Calculated properties

Ba₂Mg₆Si₃ (P6̄2m)
functional: HSE
density of electronic states g(E) within roughly 0.4 eV on either side of the Fermi level: 0.304 states/eV per atom

MoAl₅ (C2/c), lead dopant on a molybdenum site, on 1 of 6 sublattice sites
functional: r²SCAN
density of electronic states g(E) within roughly 0.4 eV on either side of the Fermi level: 0.349 states/eV per atom

PtPdAgGa (P4mm), tin dopant on a gallium site, on 1 of 8 sublattice sites
functional: r2SCAN+SOC
density of electronic states g(E) within roughly 0.4 eV on either side of the Fermi level: 0.268 states/eV per atom

Pt₄Cu (I4/m)
functional: r2SCAN+SOC
density of electronic states g(E) within roughly 0.4 eV on either side of the Fermi level: 0.997 states/eV per atom

SrCu3Si2 (P63/mmc), Al substituting for Si, 1 in 12
functional: r2SCAN+rVV10
density of electronic states g(E) within roughly 0.4 eV on either side of the Fermi level: 0.348 states/eV per atom

TaVSi (P4/nmm)
functional: MS1
density of electronic states g(E) within roughly 0.4 eV on either side of the Fermi level: 0.502 states/eV per atom

TiTa₃Nb₂C₃ (P3m1), neutral tantalum vacancy (site 1 of 3), 36-atom supercell
functional: HSE12
density of electronic states g(E) within roughly 0.4 eV on either side of the Fermi level: 0.384 states/eV per atom

Cu3Au-type Pt₃In, bismuth dopant on a platinum site, 4.17% Bi substitution
functional: TM
density of electronic states g(E) within roughly 0.4 eV on either side of the Fermi level: 0.510 states/eV per atom

HfZr₂TaN₄ (P6̄m2)
functional: GGA-PBEsol
density of electronic states g(E) within roughly 0.4 eV on either side of the Fermi level: 0.320 states/eV per atom

NiAu₄Zn₃ (P4/mmm), neutral gold vacancy (next to 6 Au, 4 Ni and 4 Zn), 32-atom supercell
functional: r²SCAN
density of electronic states g(E) within roughly 0.4 eV on either side of the Fermi level: 0.444 states/eV per atom

Y₂Au₂Pb (P4₂/mnm), (100)-oriented surface, film thickness 11.9 Å
functional: HSE
density of electronic states g(E) within roughly 0.4 eV on either side of the Fermi level: 0.463 states/eV per atom

V₃Pd₄ (Cmmm)
functional: r2SCAN+SOC
density of electronic states g(E) within roughly 0.4 eV on either side of the Fermi level: 0.869 states/eV per atom